First-principles data

The Ca$_{\mathrm{Zr}}$-v$_{\mathrm{O}}$ complex in baddeleyite (zirconium dioxide) (charge +1, spin 1/2, on the O site with 3 Zr at a mean 2.09 Å, about C1 symmetry, nucleus: Zr with 7 O at 2.03 to 2.27 Å, 2.15 Å from the atom with the most spin) was studied in DD-PBE0 on HSE06 geometries (remark: this charge is never the stable one), where its quadrupole coupling eQVzz/h of ⁹¹Zr equals -14.0 MHz and its net spin on the atom (in its Voronoi cell) equals -0.012 electrons.